Relaxed structures from a DFT study of C on N's site next to Mg on Al's site in AlN (P63mc)

They can include metastable forms, forms that only their symmetry keeps from distorting, and reference structures, such as a clean host or a free molecule. Many lattices were held, and may come from another functional. Learned potentials proposed many of the starting structures, and made any amorphous part.

A supercell with the defect (79 Al, 1 C, 1 Mg and 79 N atoms, net moment 2 μB), relaxed in HSE06:
160
Lattice="-12.4285 0 0 6.2142 -5.3817 9.9579 -1.5536 13.4542 0" pbc="T T T"
Al -12.431 1.788 0.004
Al -9.317 1.786 0.002
Al -6.215 1.794 0.004
Al -3.107 1.798 0.006
Al -10.874 4.447 0.002
Al -7.771 4.481 0.003
Al -4.661 4.483 0.004
Al -1.551 4.483 0.003
Al -12.452 7.192 0.004
Al -9.296 7.193 0.003
Al -6.213 7.168 0.007
Al -3.108 7.169 0.007
Al -7.766 9.871 0.004
Al -1.554 9.871 0.004
Al -12.429 12.558 0
Al -9.318 12.557 0
N -10.876 -0.901 1.898
N -7.76 -0.902 1.899
N -4.653 -0.887 1.895
N -1.566 -0.899 1.894
N -9.305 1.758 1.898
N -6.212 1.792 1.902
N -3.109 1.797 1.902
N -0.017 1.757 1.899
N -10.876 4.325 1.862
N -7.769 4.481 1.906
N -4.661 4.479 1.905
N -1.553 4.482 1.906
N -6.194 7.172 1.905
N -3.127 7.173 1.906
N -9.2 7.254 1.869
N -0.119 7.253 1.871
N -10.874 9.874 1.898
N -7.748 9.896 1.899
N -4.662 9.868 1.897
N -1.57 9.895 1.899
Mg -10.873 6.267 2.307
Al -10.875 0.892 2.484
Al -7.758 0.886 2.491
Al -4.658 0.902 2.491
Al -1.567 0.886 2.489
Al -9.322 3.554 2.48
Al -6.217 3.586 2.492
Al -3.105 3.589 2.492
Al -0.001 3.554 2.479
Al -7.759 6.288 2.477
Al -4.661 6.273 2.488
Al -1.563 6.289 2.477
Al -9.302 8.993 2.473
Al -6.213 8.969 2.481
Al -3.108 8.971 2.48
Al -0.017 8.992 2.473
Al -10.873 11.665 2.484
Al -7.755 11.674 2.488
Al -4.665 11.659 2.488
Al -1.562 11.675 2.485
N -9.32 -1.779 4.387
N -6.2 -1.775 4.39
N -3.113 -1.796 4.391
N -0.009 -1.776 4.387
N -7.753 0.887 4.392
N -4.659 0.905 4.392
N -1.572 0.885 4.391
N 1.552 0.891 4.39
N -9.301 3.538 4.388
N -0.028 3.534 4.388
N -6.217 3.591 4.395
N -3.107 3.592 4.395
N -7.774 6.284 4.392
N -4.661 6.275 4.391
N -1.548 6.283 4.392
N -9.304 9.031 4.384
N -6.214 8.969 4.387
N -3.107 8.972 4.388
N -0.013 9.025 4.385
C 1.562 6.211 4.55
Al -7.76 -0.898 4.979
Al -4.654 -0.883 4.987
Al -1.565 -0.899 4.98
Al 1.552 -0.897 4.978
Al -9.308 1.758 4.98
Al -6.211 1.795 4.986
Al -3.111 1.797 4.986
Al -0.017 1.756 4.98
Al 1.547 4.318 5.004
Al -7.779 4.478 4.979
Al -4.662 4.482 4.98
Al -1.546 4.477 4.979
Al -6.204 7.18 4.98
Al -3.118 7.181 4.979
Al -9.23 7.293 5.01
Al -0.093 7.288 5.011
Al -7.746 9.899 4.977
Al -4.662 9.866 4.976
Al -1.572 9.898 4.977
Al 1.555 9.893 4.977
N -6.21 -3.587 6.875
N -3.107 -3.593 6.874
N -0.001 -3.585 6.878
N 3.108 -3.583 6.878
N -7.767 -0.902 6.876
N -4.658 -0.893 6.888
N -1.555 -0.903 6.876
N 1.552 -0.902 6.879
N -6.211 1.792 6.888
N -3.11 1.793 6.889
N -0.003 1.78 6.88
N 3.109 1.781 6.88
N 1.553 4.447 6.901
N -7.773 4.483 6.878
N -4.661 4.487 6.876
N -1.548 4.483 6.878
N -9.313 7.188 6.887
N -6.214 7.175 6.876
N -3.106 7.175 6.875
N -0.005 7.187 6.885
Al 1.555 6.264 7.447
Al -6.214 -1.793 7.469
Al -3.105 -1.799 7.467
Al -0.002 -1.791 7.473
Al 3.108 -1.788 7.472
Al -7.765 0.89 7.47
Al -4.66 0.897 7.498
Al -1.556 0.888 7.471
Al 1.553 0.891 7.473
Al -6.213 3.59 7.466
Al -3.108 3.591 7.466
Al -0.011 3.569 7.483
Al 3.117 3.57 7.482
Al -7.76 6.272 7.473
Al -4.66 6.278 7.469
Al -1.56 6.272 7.473
Al -6.213 8.97 7.47
Al -3.107 8.97 7.469
Al 0.002 8.989 7.48
Al 3.107 8.988 7.48
N -4.661 -4.486 9.367
N -1.549 -4.488 9.365
N 1.555 -4.481 9.371
N 4.655 -4.485 9.369
N -6.225 -1.805 9.358
N -3.096 -1.807 9.357
N 0.001 -1.795 9.372
N 3.106 -1.793 9.371
N -4.66 0.895 9.412
N -1.546 0.889 9.362
N 1.554 0.893 9.37
N 4.653 0.89 9.362
N -6.215 3.603 9.357
N -3.105 3.603 9.357
N -0.004 3.581 9.377
N 3.111 3.583 9.377
N -7.77 6.283 9.366
N -4.659 6.284 9.366
N -1.549 6.282 9.365
N 1.552 6.274 9.351
Al -4.66 4.487 9.955
Al 1.553 4.482 9.955
Al 0.005 7.176 9.954
Al 3.101 7.174 9.953

A supercell with the defect (79 Al, 1 C, 1 Mg and 79 N atoms), relaxed in HSE06:
160
Lattice="-12.4285 0 0 6.2142 -5.3817 9.9579 -1.5536 13.4542 0" pbc="T T T"
Al -12.432 1.786 0.004
Al -9.317 1.785 0.005
Al -6.215 1.793 0.003
Al -3.108 1.796 0.002
Al -10.874 4.447 0.011
Al -7.767 4.482 0.006
Al -4.661 4.483 0.003
Al -1.555 4.483 0.005
Al -12.46 7.194 0.01
Al -9.29 7.194 0.011
Al -6.208 7.173 0.002
Al -3.113 7.174 0.002
Al -10.875 9.868 0.004
Al -7.763 9.873 0.003
Al -4.661 9.867 -0.001
Al -1.558 9.873 0.003
Al -12.429 12.557 0.003
Al -9.319 12.556 0.002
N -10.876 -0.902 1.901
N -7.76 -0.905 1.901
N -4.655 -0.887 1.897
N -1.566 -0.897 1.896
N -9.305 1.759 1.901
N -6.211 1.79 1.903
N -3.11 1.795 1.901
N -0.016 1.759 1.9
N -10.875 4.333 1.89
N -7.765 4.48 1.907
N -4.661 4.481 1.904
N -1.556 4.482 1.906
N -9.197 7.249 1.89
N -6.19 7.178 1.896
N -3.132 7.179 1.896
N -0.124 7.25 1.889
N -10.874 9.868 1.904
N -7.746 9.894 1.898
N -4.662 9.872 1.897
N -1.574 9.895 1.896
Mg -10.875 6.276 2.268
Al -10.875 0.891 2.487
Al -7.756 0.883 2.493
Al -4.658 0.901 2.494
Al -1.567 0.887 2.492
Al -9.311 3.551 2.487
Al -6.212 3.583 2.494
Al -3.108 3.586 2.494
Al -0.011 3.552 2.486
Al -7.738 6.285 2.486
Al -4.661 6.276 2.489
Al -1.583 6.287 2.486
Al -9.297 8.996 2.485
Al -6.21 8.97 2.484
Al -3.111 8.973 2.484
Al -0.023 8.997 2.485
Al -10.873 11.661 2.489
Al -7.755 11.672 2.492
Al -4.665 11.661 2.49
Al -1.564 11.674 2.488
N -9.32 -1.79 4.39
N -6.2 -1.778 4.394
N -3.113 -1.792 4.394
N -0.011 -1.776 4.389
N -7.753 0.883 4.395
N -4.658 0.901 4.395
N -1.571 0.887 4.394
N 1.553 0.889 4.391
N -9.296 3.54 4.389
N -0.026 3.541 4.388
N -6.212 3.582 4.396
N -3.109 3.585 4.395
N -7.721 6.278 4.389
N -4.661 6.274 4.39
N -1.6 6.28 4.388
N -9.294 9.017 4.388
N -6.209 8.972 4.39
N -3.113 8.975 4.39
N -0.027 9.017 4.388
C 1.553 6.278 4.691
Al -7.762 -0.904 4.981
Al -4.656 -0.885 4.992
Al -1.564 -0.897 4.984
Al 1.553 -0.902 4.978
Al -9.307 1.761 4.979
Al -6.209 1.79 4.989
Al -3.112 1.795 4.99
Al -0.014 1.762 4.979
Al 1.554 4.346 4.976
Al -7.767 4.481 4.974
Al -4.661 4.483 4.98
Al -1.554 4.483 4.974
Al -9.206 7.244 4.977
Al -6.19 7.179 4.981
Al -3.131 7.18 4.98
Al -0.116 7.246 4.978
Al -7.746 9.892 4.98
Al -4.663 9.871 4.98
Al -1.574 9.895 4.979
Al 1.554 9.869 4.974
N -6.209 -3.586 6.88
N -3.107 -3.588 6.88
N -0.004 -3.584 6.88
N 3.107 -3.586 6.876
N -7.767 -0.902 6.88
N -4.658 -0.891 6.896
N -1.555 -0.899 6.882
N 1.552 -0.901 6.879
N -6.209 1.79 6.894
N -3.111 1.792 6.895
N -0.001 1.787 6.879
N 3.108 1.786 6.879
N -7.767 4.483 6.876
N -4.66 4.487 6.879
N -1.554 4.484 6.876
N 1.554 4.474 6.883
N -9.315 7.18 6.884
N -6.211 7.177 6.882
N -3.111 7.178 6.88
N -0.007 7.182 6.885
Al -6.214 -1.793 7.473
Al -3.105 -1.796 7.473
Al -0.002 -1.791 7.474
Al 3.107 -1.792 7.469
Al -7.767 0.891 7.471
Al -4.66 0.898 7.507
Al -1.555 0.892 7.473
Al 1.553 0.892 7.469
Al -6.212 3.589 7.468
Al -3.109 3.591 7.469
Al -0.013 3.578 7.47
Al 3.121 3.578 7.47
Al -7.756 6.272 7.47
Al -4.66 6.279 7.474
Al -1.565 6.272 7.47
Al 1.553 6.278 7.463
Al -6.212 8.971 7.473
Al -3.108 8.971 7.471
Al 0 8.986 7.471
Al 3.107 8.985 7.47
N -4.66 -4.485 9.371
N -1.55 -4.488 9.368
N 1.554 -4.482 9.366
N 4.656 -4.486 9.364
N -6.223 -1.803 9.367
N -3.098 -1.804 9.367
N 0.001 -1.795 9.372
N 3.106 -1.795 9.369
N -4.66 0.897 9.431
N -1.545 0.892 9.366
N 1.554 0.893 9.365
N 4.651 0.892 9.365
N -6.217 3.601 9.363
N -3.104 3.601 9.364
N 0 3.587 9.366
N 3.106 3.588 9.366
N -7.771 6.284 9.365
N -4.66 6.281 9.372
N -1.55 6.283 9.364
N 1.552 6.279 9.359
Al 0.001 7.179 9.956
Al 3.103 7.176 9.956
